Co(0001) substrate with a pseudomorphic V coating; RPBE (remark: the same calculation in r2SCAN+rVV10 missed its lab check on wetting; a layer relaxed to another structure in this method); energy change per atom on swapping the first monolayer with the substrate's outermost layer: -0.30 eV
Ru(0001) substrate with a pseudomorphic V coating; rev-vdW-DF2 (remark: the same calculation in r2SCAN+rVV10 missed its lab check on wetting; a layer relaxed to another structure in this method); energy change per atom on swapping the first monolayer with the substrate's outermost layer: -0.52 eV